First-principles data

Compound	Space group	Functional	ΔEf [eV/atom]
YInSc4AlN7	Imm2	PET-OMat-S (machine-learned potential)	-1.41